DFT results

Crystal, Theory, Interface energy [J/m²]
"Zr₂Si/Si (110) interface, with Ag segregation", r2SCAN meta-GGA, 0.81
Al/CdZnTe₂ (001) interface, r2SCAN meta-GGA, 0.82
Sc₃In/AlGaN₂ (101̄0) interface, r2SCAN meta-GGA, -1.69
Ni₃Si/4H-SiC (0001̄) interface, r2SCAN meta-GGA, 1.48
NiSi/ZnSe (110) interface, r2SCAN meta-GGA, 1.46
Sm/CdSe (101̄0) interface, r2SCAN meta-GGA, -3.11
ScAg/InAlAs₂ (110) interface, r2SCAN meta-GGA, -1.13
TaAl3 on GaN(10-10), r2SCAN meta-GGA, 0.82
YNi3 on c-BN(001), r2SCAN meta-GGA, 3.46
LaSi₂/Ga₂AsSb (001) interface, r2SCAN meta-GGA, -0.28
Zr₂Si/AlP (001) interface, r2SCAN meta-GGA, 0.55
ZrGe₂/BeTe (001) interface, r2SCAN meta-GGA, 0.21
Y2Au on GaAs(001), r2SCAN meta-GGA, -1.55
Er₃Si₅/AlGaSb₂ (001) interface, r2SCAN meta-GGA, 0.36
HfW2 on In2AsP(110), r2SCAN meta-GGA, 0.53
YRh₂/GaAs (110) interface, r2SCAN meta-GGA, 0.06
Cd on BAs(001), r2SCAN meta-GGA, 0.24
Cu/N-terminated diamond (001) interface, r2SCAN meta-GGA, 3.27
VPd₂/ZnTe (001) interface, r2SCAN meta-GGA, 0.76
ScCo₂/3C-SiC (001) interface, r2SCAN meta-GGA, 1.59
W on AlP(001), r2SCAN meta-GGA, 2.04
NbRh3 on 6H-SiC(000-1), r2SCAN meta-GGA, 0.92
"Ni₃Si/Si (111) interface, with Hf segregation", r2SCAN meta-GGA, 0.10
Re₃B/Si (110) interface, r2SCAN meta-GGA, 1.15